[HSE06 on r²SCAN geometries] InGaZnO4 quenched into the amorphous state at 3 K ps⁻¹, O atom (bonded to 1 In, 1 Ga and 2 Zn; 3.49 Å from the defect) at interstitial H (charge -1; as H on metal; nearest metals In at 1.7 Å, Zn at 2.5 Å, Ga at 2.7 Å, Ga at 2.7 Å and Ga at 3.6 Å) (remark: such values missed their lab check; a learned potential made the glass; usually not the lowest form at this charge; includes a lasting rearrangement of the glass): ¹⁷O quadrupole coupling constant (C_Q) = 3.49 MHz